Within rev-vdW-DF2, the nitrogen atom adsorbed on the Al/Ir termination of IrAl(110) (least tightly bound of 3 adsorbed N per cell (5.9 per nm²), on its energetically most favorable site, with the others kept on the surface) (remark: the layer reconstructs the surface, and other reconstructions may be lower; metastable, as a structure with two adatoms bonded lies lower) is found to have a vibrational frequency of N in the fixed host (lowest of three modes) of 334 cm⁻¹, a vibrational frequency of N in the fixed host (middle of three modes) of 418 cm⁻¹ and a vibrational frequency of N in the fixed host (highest of three modes) of 550 cm⁻¹. Within rev-vdW-DF2, the saddle-point configuration for an inward N hop at the (Al,Rh)-terminated RhAl(110) surface (between the most favorable on-surface site and the most favorable site in the first 2.15 Å below the surface, 1.3 N atoms/nm²) is found to have a vibrational frequency of N in the fixed host (lower of two modes across the path) of 580 cm⁻¹ and a vibrational frequency of N in the fixed host (higher of two modes across the path) of 665 cm⁻¹.